Calculated properties

CaPd3 (Pm-3m) | DFT-r2SCAN | colour CIELAB (L*): 76 | colour CIELAB (a*): -4 | colour CIELAB (b*): 5 | colour CIELAB (C*): 6
ordered Cs1.5Li0.5USe3 (C2/m) | r²SCAN+rVV10 | site moments (U): 2.05 μB
C20H24CoN14O4 (P-1) | r²SCAN+rVV10 | elastic constant (C24): 0.3 GPa | elastic constant (C25): 10.0 GPa | elastic constant (C26): 3.1 GPa | elastic constant (C34): 3.7 GPa | elastic constant (C35): 17.0 GPa | elastic constant (C36): -0.3 GPa
ordered LiTa0.5Nb0.5RuGe (P-4m2) | r²SCAN shifted to the HSE06 gap | refractive index at 589 nm (across c): 6.47 | refractive index at 589 nm (along c): 6.46
MgCoCr4O8 (I-4m2) | r²SCAN+U | elastic constant (C11): 315 GPa | elastic constant (C12): 114 GPa | elastic constant (C13): 154 GPa | elastic constant (C33): 257 GPa | elastic constant (C44): 93.7 GPa | elastic constant (C66): 54.9 GPa
Mn2FeAl (P4mm) | DFT-r2SCAN | electrons per atom (filled shells, Mn 3d): 5.7 | band centre from the Fermi level (filled shells, Mn 3d): -2.70 eV | electrons per atom (filled shells, Fe 3d): 6.8 | band centre from the Fermi level (filled shells, Fe 3d): -2.70 eV | electrons per atom (filled shells, Al 3p): 2.6 | band centre from the Fermi level (filled shells, Al 3p): -3.88 eV
TlCa2PuBr8 (P2/m) | r²SCAN+U | magnetisation: 0.14 T
LaNi5Ge3 (Cmcm) | DFT-r2SCAN | colour CIELAB (L*): 78 | colour CIELAB (a*): 0.00 | colour CIELAB (b*): 8 | colour CIELAB (C*): 8
Mg3P2 (R-3c) | DFT-r2SCAN | nearest neighbours (Mg–P): 2.54 Å
RbKTcBr6 (P-31c) | r²SCAN+rVV10 | electron density of states mass: 8.1 m_e | effective density of conduction states at 300 K: 5.8e+20 per cm³ | distance to the next conduction band of its spin: 0.00 eV | hole mass: 11 m_e | hole density of states mass: 12 m_e | effective density of valence states at 300 K: 9.8e+20 per cm³
CaScZn4 (F-43m) | DFT-r2SCAN | plasma frequency: 4.85 eV | rms Fermi velocity: 6.06 ×10⁵ m/s | resistivity times mean free path: 13.0 ×10⁻¹⁶ Ω m²
CsAuSe3 (C2/c) | DFT-HSE06 | calculated least direct gap: 2.03 eV | calculated band gap with spin-orbit coupling: 1.71 eV | calculated least direct gap with spin-orbit coupling: 1.96 eV